Simulation summary

Within PBEsol, Ba₄AsBr₅ (space group Immm) is found to have a formation energy per atom of -2.08 eV per atom. SnAgLaSr (space group F4̄3m) was studied in PBEsol, where its formation energy per atom equals -0.53 eV per atom. Within PET-OMAD-S+D3(BJ) (machine-learned potential), MgCd7SSe7 (space group P3m1) is found to have a formation energy per atom of -0.59 eV per atom. Within TM, Y₆Si₃Te₂S (space group C2/m) is found to have a formation energy per atom of -1.24 eV per atom. Within SOGGA, Zn₃Cu₂Y (space group P6/mmm) is found to have a formation energy per atom of -0.32 eV per atom. Within r2SCAN, La₄TeSe₃Cl₄ (space group Fmm2) (remark: doubtful: it includes the strain energy of another functional's geometry) is found to have a formation energy per atom of -2.40 eV per atom. Within PBEsol, NbZrF₆ (space group Fm3̄m) is found to have a formation energy per atom of -2.95 eV per atom. Within r2SCAN, IrVNb₂ (space group Ama2) is found to have a formation energy per atom of -0.46 eV per atom. BaTl2As2 (space group R-3m) was studied in LDA (remark: doubtful: it includes the strain energy of another functional's geometry), where its formation energy per atom equals -0.42 eV per atom. Within PBEsol, BiCu₂LaO₂Te₂ (space group P4mm) is found to have a formation energy per atom of -1.23 eV per atom. TaPb2CGe2 (space group I-4m2) was studied in optB88-vdW, where its formation energy per atom equals 0.95 eV per atom. Within rSCAN, ScYTe (space group P4/nmm) (remark: doubtful: it includes the strain energy of another functional's geometry) is found to have a formation energy per atom of -1.03 eV per atom. VNbNiO₆ (space group P1) was studied in r2SCAN, where its formation energy per atom equals -2.33 eV per atom. Within PET-OMat-S (machine-learned potential), Ge₂S₃Te (space group Pm) (remark: doubtful: it includes the strain energy of another functional's geometry) is found to have a formation energy per atom of -0.09 eV per atom. Within mBEEF, NiYP (space group P6₃/mmc) is found to have a formation energy per atom of -1.28 eV per atom. Within LDA, CaF₂ (space group Fm3̄m) (relaxed from Immm) is found to have a formation energy per atom of -4.20 eV per atom. In experiments on it, the formation enthalpy is -1228 kJ/mol (fluorite, 298.15 K).